Calculated properties

r2SCAN+rVV10 gives a-SiN:H (50 at.% Si, 39 at.% N and 11 at.% H, 2.552 g/cc) (remark: a learned potential made the glass; this method failed its lab check; its conductivities tend to be low) an Allen-Feldman thermal conductivity at 100 K of 0.422 W/m·K, an Allen-Feldman thermal conductivity at 150 K of 0.630 W/m·K, an Allen-Feldman thermal conductivity at 200 K of 0.777 W/m·K, an Allen-Feldman thermal conductivity at 250 K of 0.880 W/m·K, an Allen-Feldman thermal conductivity at 400 K of 1.05 W/m·K and an Allen-Feldman thermal conductivity at 500 K of 1.10 W/m·K. r2SCAN+rVV10 gives a-GaGeSbSe (atomic ratio Ga:Ge:Sb:Se = 12:46:11:31) (remark: a learned potential made the glass; this method failed its lab check; its conductivities tend to be low) an Allen-Feldman thermal conductivity at 100 K of 0.201 W/m·K, an Allen-Feldman thermal conductivity at 150 K of 0.218 W/m·K, an Allen-Feldman thermal conductivity at 200 K of 0.225 W/m·K, an Allen-Feldman thermal conductivity at 250 K of 0.229 W/m·K, an Allen-Feldman thermal conductivity at 400 K of 0.233 W/m·K and an Allen-Feldman thermal conductivity at 500 K of 0.234 W/m·K. r2SCAN+rVV10 gives a-AsSbSe (atomic ratio As:Sb:Se = 48:14:38) (remark: a learned potential made the glass; this method failed its lab check; its conductivities tend to be low) an Allen-Feldman thermal conductivity at 600 K of 0.147 W/m·K. r2SCAN+rVV10 predicts that a-GeSeS (atomic ratio Ge:Se:S = 36:42:22) (remark: a learned potential made the glass; this method failed its lab check; its conductivities tend to be low) has an Allen-Feldman thermal conductivity at 100 K of 0.142 W/m·K, an Allen-Feldman thermal conductivity at 150 K of 0.154 W/m·K, an Allen-Feldman thermal conductivity at 200 K of 0.160 W/m·K, an Allen-Feldman thermal conductivity at 250 K of 0.163 W/m·K, an Allen-Feldman thermal conductivity at 400 K of 0.166 W/m·K and an Allen-Feldman thermal conductivity at 500 K of 0.167 W/m·K. r2SCAN+rVV10 predicts that a-SnGeAsTe (atomic ratio Sn:Ge:As:Te = 8:41:20:31) (remark: a learned potential made the glass; this method failed its lab check; its conductivities tend to be low) has an Allen-Feldman thermal conductivity at 600 K of 0.184 W/m·K. r2SCAN+rVV10 predicts that a-Si–Ba–Mg–O–N (25.6 at.% Si, 12.1 at.% Ba, 5.6 at.% Mg, 32.3 at.% O and 24.4 at.% N) (remark: a learned potential made the glass; this method failed its lab check; its conductivities tend to be low) has an Allen-Feldman thermal conductivity at 100 K of 0.324 W/m·K, an Allen-Feldman thermal conductivity at 150 K of 0.452 W/m·K, an Allen-Feldman thermal conductivity at 200 K of 0.543 W/m·K, an Allen-Feldman thermal conductivity at 250 K of 0.609 W/m·K, an Allen-Feldman thermal conductivity at 400 K of 0.723 W/m·K and an Allen-Feldman thermal conductivity at 500 K of 0.762 W/m·K. r2SCAN+rVV10 predicts that a-SiC10.375N1.125 (2.609 g/cc) (remark: a learned potential made the glass; this method failed its lab check; its conductivities tend to be low) has an Allen-Feldman thermal conductivity at 600 K of 2.37 W/m·K. r2SCAN+rVV10 predicts that a-GeAsTeS (atomic ratio Ge:As:Te:S = 9:15:56:20) (remark: a learned potential made the glass; this method failed its lab check; its conductivities tend to be low) has an Allen-Feldman thermal conductivity at 600 K of 0.131 W/m·K. r2SCAN+rVV10 gives a-Ga–Mg–O (37.1 at.% Ga, 3.7 at.% Mg and 59.3 at.% O) (remark: a learned potential made the glass; this method failed its lab check; its conductivities tend to be low) an Allen-Feldman thermal conductivity at 100 K of 0.491 W/m·K, an Allen-Feldman thermal conductivity at 150 K of 0.664 W/m·K, an Allen-Feldman thermal conductivity at 200 K of 0.778 W/m·K, an Allen-Feldman thermal conductivity at 250 K of 0.856 W/m·K, an Allen-Feldman thermal conductivity at 400 K of 0.978 W/m·K and an Allen-Feldman thermal conductivity at 500 K of 1.02 W/m·K. r2SCAN+rVV10 gives a-Ga–Al–O (29.6 at.% Ga, 10.4 at.% Al and 60 at.% O) (remark: a learned potential made the glass; this method failed its lab check; its conductivities tend to be low) an Allen-Feldman thermal conductivity at 100 K of 0.476 W/m·K, an Allen-Feldman thermal conductivity at 150 K of 0.665 W/m·K, an Allen-Feldman thermal conductivity at 200 K of 0.797 W/m·K, an Allen-Feldman thermal conductivity at 250 K of 0.890 W/m·K, an Allen-Feldman thermal conductivity at 400 K of 1.04 W/m·K and an Allen-Feldman thermal conductivity at 500 K of 1.09 W/m·K. r2SCAN+rVV10 predicts that a-SiC:H (32 at.% Si, 57 at.% C and 11 at.% H, 2.362 g/cc) (remark: a learned potential made the glass; this method failed its lab check; its conductivities tend to be low) has an Allen-Feldman thermal conductivity at 600 K of 1.18 W/m·K. r2SCAN+rVV10 gives a-Ta–Si–O (26.8 at.% Ta, 2 at.% Si and 71.1 at.% O) (remark: a learned potential made the glass; this method failed its lab check; its conductivities tend to be low) an Allen-Feldman thermal conductivity at 100 K of 0.342 W/m·K, an Allen-Feldman thermal conductivity at 150 K of 0.450 W/m·K, an Allen-Feldman thermal conductivity at 200 K of 0.526 W/m·K, an Allen-Feldman thermal conductivity at 250 K of 0.582 W/m·K, an Allen-Feldman thermal conductivity at 400 K of 0.680 W/m·K and an Allen-Feldman thermal conductivity at 500 K of 0.714 W/m·K.